Calculated properties

formula, system, method, remark, result
gaseous Co(OH)(CO)2, -, PBE0-D3(BJ)//ωB97X-D3(BJ), "the singlet is spin-contaminated, so the true gap may be twice this", relative energy of the singlet (triplet taken as zero) 36.6 kJ mol⁻¹
Hf(cyclo[CCHCHCHCH])Cp adsorbed on Si-terminated HfSi(210) (axes b < c < a), -, rev-vdW-DF2, this method missed its lab check, "reaction energy of formation from solid hafnium, gaseous CH4 and gaseous H2 8.74 eV"
OH on fluorinated bixbyite In2O3(111) (10.1 F/nm²), "molecular adsorption, coverage 0.56 nm⁻²", r2SCAN+rVV10, one of several forms of this termination; a bond of the surface opens, "shortest bond from adsorbate O to surface In 2.22 Å; shortest O-H···F hydrogen bond length, from adsorbate H to acceptor F 1.51 Å; largest O-H bond length change upon adsorption 0.054 Å"
amorphous InGaZnO_x (In/Ga/Zn molar ratio 2/3/1), "Zn atom (bonded to 4 O; 3.89 Å from the defect) at an O vacancy (charge +2; the missing O was bonded to 1 In and 2 Ga; nearest metals Ga at 2.0 Å, In at 2.0 Å, Ga at 3.0 Å, Ga at 3.1 Å and Ga at 3.5 Å)", r2SCAN meta-GGA, such values missed their lab check; a learned potential made the glass, ⁶⁷Zn quadrupolar coupling constant C_Q 24.5 MHz; quadrupolar asymmetry parameter ηQ 0.37
EtCpH adsorbed on Ni/Si-terminated NiSi(111) precovered with 1.9 (EtCp) per nm², "1.54 nm² cell, EtCpH: 1-ethylcyclopentadiene", rev-vdW-DF2, this method missed its lab check on clean surfaces, binding energy to the surface (negative if bound) -1.78 eV
Ag-substituted polar orthorhombic Hf0.5Zr0.5O2 with Ag on 6.25% of cation sites and 4.69% of the O sites vacant to compensate it, "zero external stress, single Hf15Zr15Ag2O61 SQS cell, concerted ferroelectric switching via tetragonal geometry", r2SCAN+rVV10, the tetragonal structure is distorted, V‡ per cation site 33.75 Å^3; calculated band gap Eg (at the transition state) 2.98 eV
Zn(C2H5)2* dissociation to Zn(C2H5)* + C2H5* on Ir(111) with 3.1 acac/nm² preadsorbed, "1.61 nm² cell, acac: acetylacetonate", optB88-vdW//rev-vdW-DF2, "the same calculation in rev-vdW-DF2 missed its lab check on clean surfaces' barriers; it may split as it lands; the layer has a lower arrangement that the search missed; the layer rearranges into a higher form than its reference, and a lower one may exist; the search may have missed a lower arrangement of the layer; getting through the layer probably has a higher barrier", activation energy from the adsorbed reactant 0.63 eV
4H-silicon carbide, "Mg_Si–H_i pair, minimum-energy configuration at every charge state", HSE06 hybrid DFT, not checked against measurements, "hydrostatic strain-induced shift in formation energy for charge state q = 0 at ΔV/V = -1.5% 213 meV; hydrostatic strain-induced shift in formation energy for charge state q = 0 at ΔV/V = +1.5% -215 meV; E_form(ε_biax = -2%) − E_form(ε_biax = 0), (001) plane, q = 0 503 meV; E_form(ε_biax = +2%) − E_form(ε_biax = 0), (001) plane, q = 0 -537 meV; change in defect formation energy at -1% strain under uniaxial stress along [100] for charge state 0, most favorable orientation 70 meV; change in defect formation energy at +1% strain under uniaxial stress along [100] for charge state 0, most favorable orientation -139 meV"
"bare, unpassivated (-111) surface of the monoclinic polymorph of HfO2", "surface Hf atom (bonded to 6 O, and to Br of the adsorbate; 1.3 Å below the adsorbate-free surface's top heavy atom; one of 2 alike) beside reacted Br2 (split into Br (on Hf) and Br (on O)), adsorption density 0.76 nm⁻²", r2SCAN+rVV10, other products may be lower, shortest Hf–O bond length 2.04 Å; max. Hf-O bond distance 2.20 Å; length of the Hf-Br bond to the adsorbed species 2.72 Å
monolayer 1T-SnS2 (free-standing) containing NO_S, -, rev-vdW-DF2, "a lower bound, as the guest's own compounds aren't counted; not checked against measurements", "formation energy of the neutral defect under Sn-rich conditions, with N from N2 gas and O from O2 gas -0.10 eV; formation energy of the neutral defect under S-rich conditions, with N from N2 gas and O from O2 gas 0.46 eV"
a shorted capacitor of polar (Pca21) HfO2 (001) between W(110) electrodes, "8 cation planes thick, bcc W strained to fit the film, abrupt single-domain model, polarization counted from cubic fluorite, with 1/2 O added and 1/2 H added for each outermost cation at its top interface, polarized away from the top interface", LDA on r2SCAN+rVV10 geometries, not checked against measurements; includes any change in the interface's reconstruction, "energy of OH addition to the stoichiometric interface with respect to O2 and H2 at 0 K, uncorrected -5.03 eV per OH added"
reactant complex of the gas-phase ligand exchange Pt(CH3)2(cod) + AlI3 → Pt(CH3)(cod)I + Al(CH3)I2, "singlet; cod: 1,5-cyclooctadiene", ωB97X-D3(BJ), -, "ΔS(298 K, 1 bar) relative to separated reactants -188.2 J/(mol K); bond length d_Pt–Al of the additional bond between the two reacting species 2.53 Å; Mayer bond order for the additional inter-reactant Pt-Al bond 0.55; bond length d_C–Al of the additional bond between the two reacting species 2.90 Å; Mayer bond order for the additional inter-reactant C-Al bond 0.13; Hirshfeld group charge Q of the atoms originating from the first reactant 0.39 e"
amorphous InGaZnO_x (In/Ga/Zn molar ratio 5/1/6), "O atom (bonded to 4 In; 3.36 Å from the defect) at an O vacancy (charge +2; the missing O was bonded to 1 In and 3 Zn; nearest metals Zn at 2.2 Å, In at 2.3 Å, Zn at 2.3 Å, Zn at 2.9 Å and Zn at 3.7 Å)", HSE06 on r2SCAN geometries, such values missed their lab check; a learned potential made the glass; includes a lasting rearrangement of the glass, C_Q(¹⁷O) -1.74 MHz
wet-etch step in which aqueous HF2⁻ breaks the Si-O bond of the SiO2 cluster model SiF3-OSiH3, "+1 explicit H2O, [etchant] = 1 M, associative route", PBE0-D3(BJ)/SMD//B3LYP-D4, this method missed its lab check; the change with temperature is unreliable; with so few waters the barrier may be far off, log10 of the Eyring rate constant per bond (s⁻¹) at 80 °C and 1 M etchant 6.9
single Pt adatom at a close-packed step on vicinal Ag(100), -, transition-state theory on PBEsol with r2SCAN+rVV10's prefactor, "the same calculation in r2SCAN+rVV10 missed its lab check on barriers; the adatom is metastable, as it's lower once it enters or rearranges the surface", terrace diffusion hop rate per path at 25 °C 2.3e-07 s⁻¹; terrace diffusion hop rate per path at 100 °C 0.0015 s⁻¹; terrace diffusion hop rate per path at 250 °C 35 s⁻¹; terrace diffusion hop rate per path at 400 °C 9000 s⁻¹
bare (10-10) face of AlN, "F atom (bonded to C, and to Al of the surface) of intact adsorbed octafluorocyclobutane, adsorption density 1.08 nm⁻²", HSE06 ΔSCF on r2SCAN+rVV10 geometries, "not checked against measurements; less sure, as electrons probably drifted into a level that the hole pulls down", F 1s binding energy shift relative to F bonded to C in gas-phase C4F8 -0.33 eV